Crystal; Space group; Functional; Elastic constant (C11) [GPa]; Elastic constant (C12) [GPa]; Elastic constant (C13) [GPa]; Elastic constant (C22) [GPa]; Elastic constant (C23) [GPa]; Elastic constant (C33) [GPa]
C5H11KO8S; P21, No. 4; r2SCAN+rVV10; 53.8; 20.2; 8.8; 44.1; 15.4; 52.9